Q: What does HISS give for Hg on the Ga site (Hg_Ga) (3-fold site) in tetragonal Ga6Sr (space group No. 123) (1 in 24)?
A: The N(E) within ~0.4 eV of EF is 0.240 states/eV per atom.

Task: estimate the r²SCAN-L result for tetragonal NbHf2CN2 (space group No. 107) (remark: doubtful: it includes the strain energy of another functional's geometry).
Answer: ΔEf -1.42 eV per atom

Q: What does r²SCAN give for a film, in (110) orientation, of Hf4C3N (about 11 Å thick ({100} on the underlying cubic axes), with O for the outermost C)?
A: The N(E) within ~0.2 eV of EF is 0.391 states/eV per atom.

Q: What does GGA-PBEsol give for P on the Se site (P_Se) (next to 6 Pb) in monoclinic Pb5MgSSe5 (space group No. 10) (1 in 10)?
A: The energy of substitution is 1.56 eV.

Q: What does r²SCAN give for Mn on the Zn site (Mn_Zn) (site 4 of 5) in monoclinic Zn5CdO6 (space group No. 6) (1 in 10)?
A: The total spin moment per cell is 4.969 μB and the largest local spin magnetic moment μ_spin is 4.074 μB.

Q: What does HSE give for monoclinic Mo3Zr2Si4 (010) (space group No. 14) (13.4 Å film)?
A: The N(E) within ~0.2 eV of EF is 0.426 states/eV per atom.

Q: What does HSE give for a film, in (100) orientation, of ordered W0.5Mo0.5 (about 8 Å thick, with Ta for the outermost Mo)?
A: The vacuum work function is 4.14 eV.

Q: What does DFT-LDA give for Pd substituting for Pt in Pt3In2 (space group P63/mmc) (1 in 24) (remark: doubtful)?
A: The N(E) within ~0.4 eV of EF is 0.225 states/eV per atom.

Task: estimate the vdW-DF3-opt1 result for Ag on the Ru site (Ag_Ru) in cubic RuTa3 (space group No. 225) (1 in 8).
Answer: N(E) within ~0.4 eV of EF 0.663 states/eV per atom

Q: What does HSE give for cubic ordered Hf0.5Zr0.5W2 (space group No. 216)?
A: The Poisson's ratio (Hill) is 0.302, the longitudinal wave speed cL in a polycrystal is 4.969 km/s, the transverse wave speed cT in a polycrystalline solid is 2.644 km/s and the Debye temperature derived from elastic moduli is 333.8 K.

Q: What does PBEsol+D3 give for tetragonal AlTlSe2 (space group No. 140)?
A: The C44 is 18.45 GPa, the Poisson's ratio (Hill) is 0.275, the longitudinal wave speed cL in a polycrystal is 3.132 km/s, the transverse wave speed cT in a polycrystalline solid is 1.744 km/s and the Debye temperature derived from elastic moduli is 197.6 K.

Q: What does r²SCAN+D3(BJ)-ATM give for Bi on the Sn site (Bi_Sn) (site 1 of 2) in triclinic SnZrS4 (space group No. 1) (1 in 4)?
A: The energy of substitution is 1.09 eV.

Q: What does r²SCAN+D3(BJ) give for a neutral vacant Te site (Va_Te) in trigonal ordered SnS1.5Te0.5 (space group No. 156) (24-atom cell, from the pure elements)?
A: The defect formation enthalpy ΔHf is 0.65 eV.

Q: What does HSE give for a neutral vacant Te site (Va_Te) in rhombohedral ordered GeSe0.5Te0.5 (space group No. 160) (28-atom cell)?
A: The calculated widest band gap in the vicinity of the Fermi level is 0.216 eV and the calculated energy of the lowest unoccupied state relative to the highest occupied state is 0.216 eV.

Task: estimate the r²SCAN result for the (010) surface of Hf3Pt2PdZnIn2 (space group Amm2) (6.4 Å film).
Answer: average nearest-neighbor distance 2.676 Å, z_max − z_min of the slab's atomic positions 4.482 Å and shortest nearest-neighbor distance 2.586 Å

Task: estimate the GGA-PBEsol result for orthorhombic SnGa2ZnSr (100) (space group No. 44) (6.7 Å film).
Answer: surface energy γ 0.71 J m-2

Q: What does r²SCAN+rVV10 give for Hf on the Ti site (Hf_Ti) in orthorhombic RhTiAs (space group No. 62) (1 in 8) (remark: doubtful: it includes the strain energy of another functional's geometry)?
A: The energy of substitution is -0.23 eV.

Task: estimate the r²SCAN+rVV10 result for a neutral vacant Cl site (Va_Cl) (2-fold site) in monoclinic CdPbOCl2 (space group No. 14) (40-atom cell).
Answer: total spin moment per cell 1 μB and largest local spin magnetic moment μ_spin 0.109 μB

Q: What does DFT-LDA give for a neutral Ni vacancy (site 2 of 3) in La2Ni3P4 (space group P-4m2) (36-atom cell)?
A: The N(E) within ~0.4 eV of EF is 0.411 states/eV per atom.

Q: What does r²SCAN give for tetragonal InPtRh2 (space group No. 139)?
A: The N(E) within ~0.4 eV of EF is 1.052 states/eV per atom.

Q: What does DFT-LDA give for hexagonal Ti4C2SSe (11-20) (space group No. 187) (8.0 Å film) (remark: doubtful: it includes the strain energy of another functional's geometry)?
A: The surface energy γ is 2.53 J m-2.

Task: estimate the EV93 result for rhombohedral InCdAsS (11-20) (space group No. 160) (8.5 Å film).
Answer: VBM depth below vacuum 5.13 eV

Q: What does r²SCAN+D3(BJ) give for MgLa2Zn3 (space group P4/mmm)?
A: The volume per atom is 22.6 A^3/atom.

Q: What does r²SCAN-L give for a neutral vacant Zr site (Va_Zr) in tetragonal Zn3Zr2Hf (space group No. 123) (24-atom cell, from the pure elements) (remark: doubtful: it includes the strain energy of another functional's geometry)?
A: The defect formation enthalpy ΔHf is 2.09 eV.